Task: estimate the r2SCAN+rVV10 result for La3Sc3As2S (space group Cm).
Answer: N(E) within ~0.4 eV of EF 0.994 states/eV per atom

Q: What does DFT-r2SCAN give for a neutral vacancy on the platinum sublattice (site 1 of 2) in Ba2Pt3 (space group C2/c) (30-atom cell)?
A: The N(E) within ~0.4 eV of EF is 0.334 states/eV per atom.

Q: What does DFT (LDA) give for aluminum incorporated on the boron sublattice in YMn2B2 (space group I4/mmm) (1 in 10)?
A: The N(E) within ~0.4 eV of EF is 0.701 states/eV per atom, the spin polarization near EF is -1.89 %, the total spin magnetic moment of the cell is 17.49 Bohr magnetons and the maximum local spin moment is 2.043 Bohr magnetons.

Q: What does DFT (LDA) give for Ga3Al4N3As4 (space group Imm2)?
A: The N(E) within ~0.4 eV of EF is 0.133 states/eV per atom.

Task: estimate the DFT-PBEsol result for scandium incorporated on the zirconium sublattice in Al4Zr2C5 (space group C2/m) (1 in 6) (remark: doubtful: it relaxed to a cell whose proportions differ from the given one's by over 8%).
Answer: N(E) within ~0.4 eV of EF 0.181 states/eV per atom

Q: What does DFT-HSE06 give for lutetium incorporated on the barium sublattice in rhombohedral barium bismuth oxide (1 in 6)?
A: The N(E) within ~0.4 eV of EF is 0.076 states/eV per atom.

Q: What does WC give for rutile VO2 (space group P42/mnm)?
A: The N(E) within ~0.4 eV of EF is 0.529 states/eV per atom, the spin polarization near EF is 84.49 % and the maximum local spin moment is 1.015 Bohr magnetons.

Task: estimate the DFT-PBEsol result for neutral interstitial xenon in Ca2Y3S6 (space group C2/m) (33-atom cell).
Answer: N(E) within ~0.4 eV of EF 0.218 states/eV per atom